Calculated properties

Q: What does optB88-vdW//r2SCAN+rVV10 give for the reaction C2H5O* → C2H4O + H* at a full inhibitor layer of ethanol (bound by EtOH + OH* → C2H5O* + H2O; 3.4 per nm²) on amorphous MoO₃ slab with a surface OH density of 4.1 per nm², modeling the native oxide on molybdenum (1.46 nm² periodic slab model) (remark: r2SCAN+rVV10 missed its lab check on layers' densities and losses; one patch of a glass that a learned potential made)?
A: The reaction energy (to the separated products) is 1.59 eV.

Task: estimate the RPBE//rev-vdW-DF2 result for the elementary step *SiCl₃ → *SiCl₂ + *Cl on the Si/Ti-terminated (131) facet of TiSi₂ (C54 structure, a < b < c) (remark: not checked against measurements).
Answer: reaction energy (each species adsorbed separately) -1.16 eV

Task: estimate the RPBE//r2SCAN+rVV10 result for the etch step *HfF3 + HF(g) → *HfF3-F + H (on 1 O) (HF splitting its H-F bond; once the site has reacted with 3 HF) on bare a-HfO₂ (in-plane supercell area: 1.19 nm2) (remark: not checked against measurements; one patch of a glass that a learned potential made; other bonds change too; the product isn't quite the equation's).
Answer: reaction energy (from the separated reactants to the product) 0.09 eV

Q: What does optB88-vdW//rev-vdW-DF2 give for the formation of SiH₂CH₃* and H* from adsorbed SiH₃CH₃ on (010)-oriented ScSi with Sc/Si surface termination (Miller indices for c < a < b) (remark: not checked against measurements; the program warned about an electronic state)?
A: The reaction energy (each species adsorbed separately) is -0.23 eV.

Task: estimate the RPBE//rev-vdW-DF2 result for the surface step CH₃C(C)CH₂* + O* → CH₃C(C)CH* + OH* on the (110) face of molybdenum (remark: not checked against measurements).
Answer: reaction energy (each species adsorbed separately) 0.63 eV

Q: What does r2SCAN+rVV10 give for the reaction OctPO3H2 → C8H18O3P* + H* (by O-H scission, opening one of the surface's Si-O bonds; OctPO3H2 = octylphosphonic acid) on amorphous SiO₂ surface bearing 4.1 OH groups per nm² (2.90 nm² periodic slab model) (remark: not checked against measurements; one patch of a glass that a learned potential made; the slab has a lower form)?
A: The reaction energy (from the separated reactants to the adsorbed products) is -1.97 eV.

Task: estimate the RPBE//rev-vdW-DF2 result for the dissociation of adsorbed Al(CH₃) into adsorbed Al and CH₃ on the Ni(111) surface (remark: this method puts whole depositions too far uphill).
Answer: reaction energy (each species adsorbed separately) 1.10 eV

Q: What does RPBE//rev-vdW-DF2 give for SiCl₃N(CH₃)₂* dissociation into N(CH₃)₂* and SiCl₃* on the Ni/Si-terminated NiSi(111) surface (remark: not checked against measurements)?
A: The reaction energy (each species adsorbed separately) is -1.31 eV.

Task: estimate the rev-vdW-DF2//r2SCAN+rVV10 result for the reaction O-H* + HfCp2Me2 → O-Hf(C5H5)Me2* + CpH (HfCp2Me2 = bis(cyclopentadienyl)dimethylhafnium) on hydroxylated (1̄11) surface of monoclinic ZrO₂, with 4.5 bridging OH groups per nm² (1.33 nm² periodic slab model) (remark: not checked against measurements).
Answer: reaction energy (from the separated reactants to the adsorbed products) -0.93 eV, reaction energy (from the separated reactants to the separated products) -0.39 eV, reaction energy (from the separated reactants to the separated products, with the surface annealed) -0.58 eV and desorption energy of the gaseous product 0.54 eV

Q: What does rev-vdW-DF2 give for the loss of one H atom from adsorbed CCHCH₂O to the Co(0001) surface, leaving CCHCHO* and H* (remark: not checked against measurements)?
A: The reaction energy (each species adsorbed separately) is -0.23 eV.

Q: What does optB88-vdW//rev-vdW-DF2 give for the reaction Rh(acac)(CO)2* + H* → Rh(CO)2* + Hacac* on Si-terminated MnP-type RhSi(011) (axes b < a < c) (Hacac: acetylacetone (enol), acac: acetylacetonate) (remark: this method puts whole depositions too far uphill)?
A: The reaction energy (each species adsorbed separately) is -0.39 eV.

Task: estimate the r2SCAN+rVV10//rev-vdW-DF2 result for the loss of one H atom from adsorbed CH₂CCC to the Ru(0001) surface, leaving CHCCC* and H* (remark: not checked against measurements).
Answer: reaction energy (each species adsorbed separately) -0.19 eV

Task: estimate the optB88-vdW//rev-vdW-DF2 result for the decomposition of chemisorbed or physisorbed AlCl₂ to surface-bound AlCl and Cl on Al/Ir-terminated IrAl(110) (remark: this method puts whole depositions too far uphill).
Answer: reaction energy (each species adsorbed separately) 0.19 eV

Q: What does rev-vdW-DF2 give for the elementary step HCHO* + * → HCO* + H* on tetragonal MoSi₂(112) with Si termination (remark: not checked against measurements)?
A: The reaction energy (each species adsorbed separately) is 0.23 eV.

Q: What does RPBE//rev-vdW-DF2 give for the reaction AlH3(N(CH3)3)* → AlH3* + N(CH3)3* on Al/Sc-terminated Al3Sc(111) (remark: this method puts whole depositions too far uphill)?
A: The reaction energy (each species adsorbed separately) is 0.14 eV.

Q: What does r2SCAN+rVV10 give for the reaction H* + H* → H2(g) (recombinative desorption) at the two atoms of one dimer (Si-H and Si-H) on otherwise clean (001) surface of Si₀.₇₅Ge₀.₂₅, 2×1 reconstructed (2.41 nm² simulation cell) (remark: not checked against measurements; one random arrangement of the alloy)?
A: The reaction energy (to the separated products) is 2.04 eV, the reaction energy (to the adsorbed products, before desorption) is 1.99 eV and the desorption energy of the gaseous product is 0.05 eV.

Task: estimate the rev-vdW-DF2//r2SCAN+rVV10 result for the etch step (*Ge)2GeCl2 → the surface without it + GeCl2(g) (GeCl2 leaving; once the site has reacted with 1 Cl2) on Si₀.₅Ge₀.₅(100)-(2×1), with one Cl on each dimer atom (at a site where one Ge atom starts bonded to Cl at 2.14, Cl at 2.25, Ge at 2.43, Ge at 2.53 Å, 1.22 nm² cell) (remark: not checked against measurements; includes the strain of a crowded layer; one random arrangement of the alloy).
Answer: reaction energy (to the adsorbed products, before desorption) -0.04 eV

Task: estimate the r2SCAN+rVV10 result for the reaction SiMe3(NMe2) → SiMe3* + NMe2* (SiMe3(NMe2) = (dimethylamino)trimethylsilane) on O-precovered W(110) (θ = 0.5 ML, threefold hollows, 2×1 structure) (1.13 nm² periodic slab model) (remark: not checked against measurements).
Answer: reaction energy (from the separated reactants to the adsorbed products) -1.52 eV

Task: estimate the RPBE//rev-vdW-DF2 result for the loss of one I atom from adsorbed CH₃I to the Ir(111) surface, leaving CH₃* and I* (remark: not checked against measurements).
Answer: reaction energy (each species adsorbed separately) -1.12 eV

Q: What does rev-vdW-DF2 give for SiHCH₃* dissociation into CH₃* and SiH* on the Co/Si-terminated CoSi(100) surface (remark: not checked against measurements)?
A: The reaction energy (each species adsorbed separately) is 0.53 eV.

Task: estimate the RPBE//rev-vdW-DF2 result for H* + TiCl₂* → HCl* + TiCl* on Al-terminated Al₃Ti(110) (remark: this method puts whole depositions too far uphill).
Answer: reaction energy (each species adsorbed separately) 1.49 eV

Task: estimate the rev-vdW-DF2 result for the decomposition of the RuF adsorbate to Ru and F adatoms on aluminum-terminated RuAl(100) (remark: this method puts whole depositions too far uphill).
Answer: reaction energy (each species adsorbed separately) -0.77 eV

Task: estimate the HSE06-D3(BJ)//r2SCAN+rVV10 result for the reaction O-H* + HfCp2Me2 → O-Hf(C5H5)Me2* + CpH (HfCp2Me2 = bis(cyclopentadienyl)dimethylhafnium) on amorphous TiO2 with 4.1 OH per nm² (1.46 nm² cell) (remark: not checked against measurements; one patch of a glass that a learned potential made).
Answer: reaction energy (from the separated reactants to the adsorbed products) -1.63 eV, reaction energy (from the separated reactants to the separated products) -0.84 eV, reaction energy (from the separated reactants to the separated products, with the surface annealed) -0.95 eV and desorption energy of the gaseous product 0.79 eV

Task: estimate the optB88-vdW//rev-vdW-DF2 result for the elementary step SiCl₃I* → SiCl₂I* + Cl* on the Ru/Si-terminated (110) surface of RuSi in the CsCl structure type (remark: not checked against measurements).
Answer: reaction energy (each species adsorbed separately) -1.12 eV